{"formula": "Co(Me-amd) adsorbed on Si-terminated CoSi2(111)", "case": "Me-amd: N,N'-dimethylacetamidinate", "xc": "rev-vdW-DF2", "net Bader charge on the adsorbate [e]": -0.67, "work function change on adsorption (one adsorbate per 1.12 nm²) [eV]": -1.39, "highest harmonic wavenumber of the adsorbate [cm-1]": 3086}
{"formula": "MoN", "sg": "No. 62", "case": "Cu interstitial migration, b < c < a", "xc": "RPBE on r2SCAN geometries", "remark": "not checked against measurements; the perfect host can distort, which makes this less sure", "migration barrier (along [010]) [eV]": 1.53, "migration barrier (within the (100) plane) [eV]": 1.70, "migration barrier (in all three dimensions) [eV]": 2.25, "solution energy at the highest saddle (against bulk Cu) [eV]": 7.89}
{"formula": "a-HfO₂ slab with 6.7 surface OH per nm²", "case": "reaction Ru(tmm)(CO)3 → Ru(tmm)(CO)2* + CO (Ru(tmm)(CO)3 = tricarbonyl(trimethylenemethane)ruthenium) at a full inhibitor layer of butylphosphonic acid (bound by BuPO3H2 + OH* → PC4H10O3* + H2O; 3.3 per nm²), 1.19 nm² supercell", "xc": "optB88-vdW//r2SCAN+rVV10", "remark": "not checked against measurements; one patch of a glass that a learned potential made", "reaction energy (from the separated reactants to the adsorbed products) [eV]": 2.36}
{"formula": "encounter complex for gas-phase conversion of ScCl₃ and SiH₂Cl₂ into ScHCl₂ and SiHCl₃ by ligand exchange", "case": "multiplicity = 1", "xc": "PBE0-D3(BJ)//ωB97X-D3(BJ)", "remark": "not checked against measurements", "enthalpy at 298 K relative to the separated reactants [kJ/mol]": -66.8}
{"formula": "amorphous Ta2O5 with 4.7 OH per nm²", "case": "H2O adsorbed on a full inhibitor layer of trimethoxy(propyl)silane (bound by Si(nPr)(OMe)3 + H* → SiC5H13O2* + CH4O; 1.6 per nm²), 1.27 nm² cell, gas at 10 Pa", "xc": "transition-state theory on rev-vdW-DF2//r2SCAN+rVV10", "remark": "r2SCAN+rVV10 missed its lab check on layers' densities and losses; one patch of a glass that a learned potential made; the slab has a lower form", "log10 of the equilibrium fractional coverage by the intact molecule, ignoring reactions (250 °C)": -6.9}
{"formula": "surface reaction CH₂CH₂CH₂C_ads → CHCH₂CH₂C_ads + H_ads on single-crystal Ru(0001)", "xc": "rev-vdW-DF2", "remark": "not checked against measurements", "reaction energy (each species adsorbed separately) [eV]": -0.23}
{"formula": "3R-MoS₂", "sg": "No. 160", "case": "interstitial N atom (Nᵢ)", "xc": "r2SCAN+rVV10 with HSE06 band edges", "remark": "a lower state may be missing; a charge may not be stable", "transition level above valence band (+1/0) [eV]": 0.02, "transition level below conduction band (+1/0) [eV]": 1.41}
{"formula": "reaction Mo((CH3)3CN)2(N(CH3)2)2* → Mo(CH3C(CH2)(CH3)N)((CH3)3CN)(N(CH3)2)2* + H* on Mo(110) precovered with 4.6 H per nm²", "case": "surface cell area 1.75 nm²", "xc": "harmonic transition-state theory on rev-vdW-DF2", "remark": "this method missed its lab check on clean surfaces' barriers; may be too fast, as any rise to the separated fragments isn't counted", "log10 of the forward rate constant in s⁻¹ (200 °C)": 5.8, "log10 of the forward rate constant in s⁻¹ (300 °C)": 7.0, "log10 of the forward rate constant in s⁻¹ (400 °C)": 7.9, "log10 of the reaction probability per collision from the gas (300 °C, if the layer doesn't block it)": 0.0}
{"formula": "methylated amorphous SiO₂ with 2.8 Si-CH₃/nm² and 1.4 OH/nm² (model of SiOCH)", "case": "reaction O-H* + SnCl4 → O-SnCl3* + HCl, 10 Pa gas pressure, 1.45 nm² cell", "xc": "transition-state theory on HSE06-D3(BJ)//r2SCAN+rVV10", "remark": "r2SCAN+rVV10 missed its lab check on sticking probabilities; one patch of a glass that a learned potential made; the slab may have a lower form", "log10 of the net rate per site in s⁻¹, ignoring competing reactions (150 °C)": -1.8, "log10 of the net rate per site in s⁻¹, ignoring competing reactions (250 °C)": -1.6, "log10 of the net rate per site in s⁻¹, ignoring competing reactions (350 °C)": -1.3, "log10 of the net rate per site in s⁻¹, ignoring competing reactions (450 °C)": -1.2}
{"formula": "aqueous protolytic equilibrium [Mn(H₂O)₆]²⁺ ⇄ [Mn(OH)(H₂O)₅]⁺ + H⁺", "xc": "PBE0-D3(BJ)/SMD//B3LYP-D4 with no outer waters and a literature proton hydration energy", "remark": "the same calculation in ωB97M-V/SMD missed its lab check; the method's mean absolute error on like measurements is 4.1 log units", "pKa at 25 °C": 11.0}
{"formula": "Sc segregated at the Σ5 (310)[001] symmetric tilt grain boundary in fcc Cu", "case": "solute replacing Cu at 1.6 Å from the GB plane, coverage of 1 atom per 0.81 nm²", "xc": "r2SCAN", "remark": "this method missed its lab check", "segregation energy from a substitutional site in bulk Cu (negative if bound) [eV]": -0.57}
{"formula": "melt-quenched amorphous InGaZnO₄ (quench rate 270 K/ps)", "case": "In atom (neighbours O at 2.13, 2.15, 2.19 and 2.21 Å; nearest metal Zn at 3.01 Å; 1.92 Å from the defect) with the most spin in its sphere at an O vacancy (charge +1; the missing O was bonded to 1 In and 2 Zn; nearest metals Zn at 1.7 Å, In at 1.9 Å, Zn at 2.3 Å, In at 3.3 Å and Zn at 3.3 Å)", "xc": "HSE06 on r2SCAN geometries", "remark": "not checked against measurements; a learned potential made the glass; it may ionize in a larger cell; this method's Ga and In couplings were 30 to 70% too small in two measured radicals; the isotropic part lacks core polarization; this form is never the stable one in HSE06", "isotropic ¹¹⁵In hyperfine coupling [MHz]": 4252, "principal ¹¹⁵In hyperfine value (smallest in size) [MHz]": 4166, "principal ¹¹⁵In hyperfine value (middle in size) [MHz]": 4173, "principal ¹¹⁵In hyperfine value (largest in size) [MHz]": 4417}